Computed values

Crystal, Symmetry, Case, Theory, Remark, Calculated E_g [eV]
V2MnBr6, C2/m, "2D form, 1 layer", rVV10, not the ground state, 0.36
KLaHfZrO6, Cm, -, r2SCAN-L, -, 3.92